DFT results

GAM run on Ga2Ti2O7 in P2_1/c, #14, (010) surface, film thickness 14.7 Å (remark: doubtful: it includes the strain energy of another functional's geometry) finished: surface energy = 0.79 J/m2
r2SCAN+D3(BJ)-ATM run on YScCu in I4mm, #107 finished: density of states within about 0.2 eV of the Fermi level = 1.111 states/eV per atom, mean Fermi velocity = 2.103 10⁵ m/s